Calculated properties

Compound, Case, Method, Remark, Hf 4f7/2 binding energy shift relative to the substrate peak [eV]
surface-hydroxylated m-HfO2(-111) (2.3 OH_t and 2.3 OH_br per nm²), "surface Hf atom (bonded to 6 O, and to O of the adsorbate; 1.6 Å below the adsorbate-free surface's top heavy atom) beside the adsorbed product of the step O-H* + O-Zr(OH)3* → (O)2Zr(OH)2* + H2O (earlier: ZrCl4 binds at O-H and loses Cl as HCl, then H2O replaces the grafted group's Cl with OH, releasing HCl (three times)), surface concentration Γ = 0.76 nm⁻²", PBEsol ΔSCF on r2SCAN+rVV10 geometries, "its lab check passed, but had no case like this; the product may have lower forms; less sure for a transition metal in a compound", 0.25